First-principles data

r2SCAN run on Fe3Ga2, slab model of the (10-11) surface, approx. thickness 8 Å, Ru instead of the outermost Fe (remark: doubtful) finished: vacuum work function = 4.5 eV
optB88-vdW run on CdI2-type palladium ditelluride, Pt incorporated on the Pd sublattice, 1/9 substitution finished: density of states N(E) averaged over approximately E_F ± 0.4 eV = 0.464 states/eV per atom
LDA run on IrIn5 (I4/mcm), neutral Ir vacancy, 24-atom cell finished: density of states N(E) averaged over approximately E_F ± 0.4 eV = 0.388 states/eV per atom
LDA run on KAl2NbO6 (C2/c) (remark: doubtful) finished: orientationally averaged effective hole mass (harmonic average) = 4.195 m₀
PBEsol+DMFT run on Mn3ReAu4Ga8 (Fmm2) finished: largest persistent d-electron local moment in the paramagnet = 2.913 μB, maximum instantaneous local moment of a d shell = 3.195 μB
r²SCAN+rVV10 run on WMo3Se6Te2 (Imm2), neutral interstitial O atom, vs. pure elements, 24 atoms/cell finished: energy of formation = 1.1 eV
LDA run on rock-salt CrN (Fm-3m), Au substituting for Cr, 1 in 16 (remark: not the ground state) finished: density of states N(E) averaged over approximately E_F ± 0.4 eV = 1.040 states/eV per atom, DOS spin polarization near E_F = 51.74 %, total spin moment per cell = 33.04 μB, maximum site-projected spin moment = 2.251 μB
HSE03 run on CoNi2Au3Sn6 (C2/m) finished: density of states N(E) averaged over approximately E_F ± 0.4 eV = 0.372 states/eV per atom